DFT results

## zinc blende AlN with Sc on 58.3% of the cation sites, stress-free, one quasi-random Sc28Al20N48 cell
HSE06 on r2SCAN+rVV10 geometries results
remark: not checked against measurements
energy relative to the rock salt phase: 225.5 meV per formula unit